We ran GAM on Zn-site Au in hexagonal Mg2Cu3Zn (P6_3/mmc) (site fraction 1/6) (remark: doubtful: it includes the strain energy of another functional's geometry) and found that its substitution energy is 0.2 eV.
We ran DFT (LDA) on Ni substituting for Rh in Li3RhH4 (Cmcm) (1 in 8) (remark: doubtful: it includes the strain energy of another functional's geometry) and found that its substitution energy is 1.1 eV.
When Hg-site Ga (9-fold site) in orthorhombic Ca5Hg3 (Fmmm) (site fraction 1/12) is calculated with AM05 (remark: doubtful: it includes the strain energy of another functional's geometry), the substitution energy is 0.1 eV.
We ran DFT-r2SCAN on Ge-site Si in trigonal CaPtGe (P31m) (site fraction 1/9) and found that its substitution energy is 0.0 eV.
We ran DFT-PBEsol on Co-site vanadium (6-fold site) in cubic Hf4Co7Ge6 (Im-3m) (site fraction 1/14) and found that its substitution energy is 0.4 eV.
We ran DFT (LDA) on Ni-site Co in tetragonal Ni2GaSi (P4/mmm) (site fraction 1/16) (remark: doubtful: it includes the strain energy of another functional's geometry) and found that its substitution energy is -0.1 eV.
We ran DFT-r2SCAN on H substituting for C (site 1 of 2) in Hf4NbC2N3 (Cm) (1 in 6) and found that its substitution energy is 1.9 eV.
We ran DFT-PBEsol on Sn-site Sb (site 2 of 2) in a sheet of HfSn2PtSe8 (site fraction 1/6) and found that its substitution energy is 0.7 eV.
When Au-site Cr in cubic Au3Cu (Pm-3m) (site fraction 1/24) is calculated with DFT-r2SCAN, the substitution energy is -0.1 eV.
We ran DFT-PBEsol on Si-site As (site 5 of 8) in orthorhombic GeSi8C (Imm2) (site fraction 1/40) and found that its substitution energy is 0.2 eV.
When Zn-site Ir in stannite Cu2ZnGeS4 (I-42m) (site fraction 1/4) is calculated with DFT-r2SCAN, the substitution energy is 2.9 eV.
When In-site Sn in tetragonal Pd5InSe (P4/mmm) (site fraction 1/4) is calculated with DFT-HSE06, the substitution energy is 0.2 eV.
We ran rVV10 on Hf-site Y (site 2 of 2) in hexagonal Hf2Pt3Ni3 (P6_3/mmc) (site fraction 1/12) (remark: doubtful: it includes the strain energy of another functional's geometry) and found that its substitution energy is 0.3 eV.
When Fe substituting for Ga (site 1 of 4) in In2Ga4As5Sb (Pm) (1 in 8) is calculated with DFT-HSE06 (remark: doubtful: it includes the strain energy of another functional's geometry), the substitution energy is 1.1 eV.
We ran r2SCAN+SOC on Au-site Pd (6-fold site) in monoclinic Ca2Au9Sn (C2/m) (site fraction 1/27) (remark: doubtful: it includes the strain energy of another functional's geometry) and found that its substitution energy is -0.3 eV.
We ran DFT-PBEsol on Ga-site Pb in monoclinic GaAl2Sb3 (P2) (site fraction 1/4) and found that its substitution energy is 1.1 eV.
When Cl-site Br in cubic Fr2TaCl6 (Fm-3m) (site fraction 1/24) is calculated with OFR2 (remark: doubtful: it includes the strain energy of another functional's geometry), the substitution energy is 0.3 eV.
We ran DFT-r2SCAN on I-site Se in a sheet of SrHI (site fraction 1/8) and found that its substitution energy is 1.9 eV.
When Bi-site Pb in monoclinic Sc4BiS2 (P2_1/m) (site fraction 1/4) is calculated with DFT-HSE06, the substitution energy is 0.5 eV.
When Mg-site Na in triclinic Mg2Pb5Se7 (P-1) (site fraction 1/4) is calculated with DFT-r2SCAN, the substitution energy is 0.7 eV.
We ran DFT-PBEsol on Ta-site P in monoclinic Mn2Ta2O7 (C2/m) (site fraction 1/6) (remark: not the ground state) and found that its substitution energy is 1.6 eV.
We ran DFT-PBEsol on N substituting for O (next to 2 Ge and 1 Ti) in TiGeO4 (Pmc21) (1 in 16) and found that its substitution energy is 4.8 eV.
When Pb substituting for Sc in Lu2ScAlO6 (R3) (1 in 4) is calculated with DFT-PBEsol, the substitution energy is 7.6 eV.
We ran DFT-HSE06 on Hg-site Cu in orthorhombic CsLiHgSe2 (Cmme) (site fraction 1/6) (remark: doubtful: it includes the strain energy of another functional's geometry) and found that its substitution energy is 1.2 eV.
We ran r2SCAN+SOC on Pb substituting for Al in Ca3AuAl3Ge2 (P31m) (1 in 9) (remark: doubtful: it includes the strain energy of another functional's geometry) and found that its substitution energy is 0.9 eV.
We ran PET-OMat-S (machine-learned potential) on Co substituting for Pt in MgLaPtGe2 (I-4m2) (1 in 5) and found that its substitution energy is 1.5 eV.
We ran DFT-PBEsol on Ge substituting for P in CsVP2S7 (C2) (1 in 6) and found that its substitution energy is -0.1 eV.
When Ti-site Lu in C54-TiSi2 (site fraction 1/12) is calculated with DFT-HSE06, the substitution energy is 1.8 eV.
When substitutional Ir in hcp Fe (site fraction 1/36) is calculated with optPBE-vdW (remark: doubtful: it includes the strain energy of another functional's geometry), the substitution energy is -0.1 eV.
When B-site Fe (6-fold site) in orthorhombic MgB4 (Pnma) (site fraction 1/32) is calculated with SevenNet-l3i5 (machine-learned potential), the substitution energy is 1.0 eV.
We ran r2SCAN+rVV10 on C-site Br in rhombohedral Ni3C (site fraction 1/8) and found that its substitution energy is 3.7 eV.
We ran WC on Al-site Hg in tetragonal TiAl2 (I4/mmm) (site fraction 1/18) (remark: doubtful: it includes the strain energy of another functional's geometry) and found that its substitution energy is -0.1 eV.